L12 MnNi3, Mg_Mn defect, doped with 25% magnesium by PBEsol+DMFT => largest lasting moment of a d shell in the paramagnet 3.291 μB, largest instantaneous moment of a d shell 3.507 μB
MnFeB2(010) surface in Amm2, No. 38, 5.8 Å thick by r²SCAN+rVV10 => density of states within about 0.2 eV of the Fermi level 0.387 states/eV per atom, spin polarisation near the Fermi level -8.25 %, largest spin moment on one atom 3.339 μB
SnSb3 in R-3m by HSE06 hybrid DFT (remark: doubtful: it includes the strain energy of another functional's geometry) => formation energy 0.0 eV/atom
GaAlBAs3 in Imm2, No. 44 by MACE-MPA-0 (machine-learned potential) => bulk modulus 76 GPa
Ba5SrS6 in C2/m, No. 12 by PBE0-1/3+SOC => computed band gap 4.3 eV
Mg2In9Ga in P4/mmm, Sn substituting for In (site 1 of 4), 11.1% Sn by r2SCAN meta-GGA => density of states within about 0.4 eV of the Fermi level 0.468 states/eV per atom
Nb5Mo4Cu(110) surface in P4/mmm, No. 123, 9.1 Å thick by HSE06 hybrid DFT => computed band gap 0.0 eV
Nb3WMo6(010) surface in P21/m, No. 11, 6.7 Å thick by HSE06 hybrid DFT (remark: doubtful: it includes the strain energy of another functional's geometry) => surface energy 3.3 J/m2
In3Ga3Se8 in R-3m, No. 166, S_Se defect (next to 2 Ga and 2 In), 1 in every 16 substituted by PET-OMAD-S (machine-learned potential) => substitution energy -0.1 eV
Ruddlesden-Popper barium orthostannate, Nb_Sn defect, 1 in every 5 substituted by r²SCAN+D3(BJ)-ATM => net spin moment of the cell 1 μB, largest spin moment on one atom 0.534 μB
BaCuCrTe3 in P21/m, (010) surface, 10.5 Å film by HISS => net magnetic moment 0.5 μB/atom
AlB2-type YB2 in P6/mmm, (10-11) surface, 15.9 Å film by HSE12 => density of states within about 0.2 eV of the Fermi level 0.197 states/eV per atom
NaMgSb in P4/nmm, No. 129, Cu_Mg defect, 1 in every 8 substituted by r2SCAN meta-GGA => lattice constant a 4.556 Å, lattice constant c 7.681 Å, mean distance from the doped site to its 12 nearest neighbours 3.171 Å, change in volume per atom -3.047 %
TiCu8 in I4/mmm, No. 139 by r²SCAN+D3(BJ)-ATM => density of states within about 0.2 eV of the Fermi level 0.665 states/eV per atom
ScAl5N6(10-10) surface in P31m, No. 157, 14.3 Å thick by HSE06 hybrid DFT => computed smallest direct gap 4.385 eV
pyrite-type GeN2 in Pa-3, Ni substituting for N, 1 in 16 by GW (G0W0@r²SCAN) => computed widest gap near the Fermi level 1.237 eV, computed gap between filled and empty levels 1.237 eV